- MoTa$_{3}$ (Fm$\bar{3}$m), spin-orbit: if heavy: Eliashberg theory (on r²SCAN's linear response, with PBEsol's spin-orbit correction) r2SCAN superconducting coherence length in the clean limit, including any spin-orbit correction 135 nm, spread of the SC gap Δ(k) over the FS (r2SCAN, incl. any SOC correction) 25 %, λ × mean-squared phonon energy from r2SCAN (SOC correction included, if any) 192 meV²
- sphalerite ZnTe, carriers: both: a model fitted to full electron-phonon transport (PBEsol, on bands fitted to HSE06's, with spin-orbit coupling) n-type PF_max (averaged over directions, model fitted to full electron-phonon matrix elements) 8.2 μW/(cm K²), optimised power factor S²σ for hole doping (directional mean, model calibrated on full matrix elements) 13 μW/(cm K²)
- Zn$_{2}$Ni$_{2}$Ge (P$\bar{3}$m1), wavelength: 555, thickness: 200: PBEsol, for the best-conducting or the mean polarisation (remark: above a zero of ε1 at 2.41 eV that is too damped to count) E$_{pl}$ of the lowest plasmon mode (best-conducting or average polarization) 14.43 eV
- In$_{4}$CdSb$_{4}$S (I$\bar{4}$): r²SCAN+rVV10 shear modulus 20 GPa, Young's modulus 52 GPa
- TiAg$_{3}$Se$_{4}$ (P$\bar{4}$3m): Meep, on r²SCAN extinction ratio of the wire grid at 193 nm 22.7 dB, WGP transmittance at 193 nm 32 %
- EuRu2As2 (I4/mmm, #139): r²SCAN bulk modulus 80 GPa
- PtNiSi$_{2}$ (P2$_{1}$/m): r²SCAN shear modulus 86 GPa, Young's modulus 224 GPa
- 2H-CuYO$_{2}$, temperature: 300, mass of: Cu, mass: 197.0: Boltzmann equation in r²SCAN, with Cu's mass set to 197 average lattice thermal conductivity at 300 K (BTE, r2SCAN) with the atomic mass of one element changed 17.00 W/m-K, maximum directional κ$_{L}$ at 300 K from the r2SCAN phonon Boltzmann transport equation with one element's mass modified 21.62 W/m-K, lattice thermal conductivity along the least conductive direction at 300 K (BTE, r2SCAN, one element's atomic mass modified) 14.69 W/m-K, κ$_{lat}$ anisotropy ratio (max/min) at 300 K from the r2SCAN phonon BTE with mass substitution on a single element 1.47, isotopically pure average lattice thermal conductivity at 300 K (r2SCAN, BTE, one element's mass changed) 17.74 W/m-K, mean fractional linewidth ⟨Γ/ω⟩ at T = 300 K from the phonon BTE (r2SCAN, one element assigned a different mass) 1.47 %
- Be$_{2}$Ni$_{3}$Si (P$\bar{3}$m1), (11$\bar{2}$0) surface plane, NM calculation: r²SCAN+rVV10 surface energy per unit area 2.2 J/m2
- Sn$_{2}$BeCaP$_{4}$ (I$\bar{4}$): B3LYP, of the electrons alone, at long wavelengths refractive index anisotropy (Δn) 0.087, refractive index (RI) 2.989
- orthorhombic CuGeO$_{3}$: r²SCAN+U+rVV10 bulk modulus 66 GPa; vs experimental value: bulk modulus = 40 GPa
- Ho3Cu3Sb4 (I-43d): r²SCAN formation enthalpy -0.8 eV/atom